Task: estimate the DFT (r2SCAN) result for SrLa₂Nb₂O₉ (R32).
Answer: weight gain in the first step of silicon uptake 3.0 %